According to DFT (LDA), tetragonal Al₂AsP (P-4m2) (+3% [001] uniaxial strain, lateral dimensions fixed) has a strain energy of 7.080 meV per atom and an applied uniaxial stress (σ > 0 for tension) of 3.588 GPa.
According to SevenNet-l3i5+D3(BJ) (machine-learned potential), orthorhombic Ba₂SrTi₃O₉ (Pmm2) (-1% uniaxial strain parallel to [100]) has a strain energy of 0.849 meV per atom and an applied uniaxial stress (σ > 0 for tension) of -2.125 GPa.
At the PET-MAD-S 1.6 (machine-learned potential) level, orthorhombic Ag₂InSn (Cmmm) ((010) plane strained biaxially by -1%) shows a strain energy of 1.519 meV per atom and an average in-plane stress (tensile positive) of -1.150 GPa.
According to MACE-MPA-0+D3(BJ) (machine-learned potential), trigonal In₃GaSe₄ (P3m1) (-1% uniaxial strain parallel to [1-100]) has a strain energy of 0.541 meV per atom and an applied uniaxial stress (σ > 0 for tension) of -0.597 GPa.
At the DFT-PBEsol level, rhombohedral Ba₂PCl (R-3m) (+0.8% uniaxial strain parallel to [11-20]) shows a strain energy of 0.271 meV per atom and an applied uniaxial stress (σ > 0 for tension) of 0.358 GPa.
At the DFT-PBEsol level, monoclinic SnSi₂GeO₈ (C2) (+3.6% [010] uniaxial strain, lateral dimensions fixed) shows a strain energy of 1.859 meV per atom and an applied uniaxial stress (σ > 0 for tension) of 1.106 GPa.
According to DFT-PBEsol, NbP (I41md) (+0.5% biaxial strain in the (001) plane) has a strain energy of 0.684 meV per atom and an average in-plane stress (tensile positive) of 1.769 GPa.
According to DFT-PBE, HgZnS2 (P3m1) (+0.8% uniaxial strain along [0001]) has a strain energy of 0.411 meV per atom and an applied uniaxial stress (σ > 0 for tension) of 0.730 GPa.
At the revPBE+D3(BJ) level, InGa3Se4 (P3m1) (+2.4% uniaxial strain along [11-20], other dimensions held) shows a strain energy of 4.628 meV per atom and an applied uniaxial stress (σ > 0 for tension) of 1.908 GPa.
At the MACE-MPA-0 (machine-learned potential) level, HfZrTi2O8 (Imm2) (+1.6% biaxial strain in the (001) plane, other dimensions held) shows a strain energy of 7.248 meV per atom and an average in-plane stress (tensile positive) of 5.878 GPa.
According to REBO (force field), a freestanding sheet of MoS₂ (ε = +3% along the shortest lattice translation, zero transverse strain) has a strain energy of 12.15 meV per atom and a uniaxial stress (tension positive) of 4.403 N/m.
At the optB88-vdW level, SiSn (P63mc) (+1% biaxial strain in the (0001) plane, other dimensions held) shows a strain energy of 2.358 meV per atom and an average in-plane stress (tensile positive) of 1.180 GPa.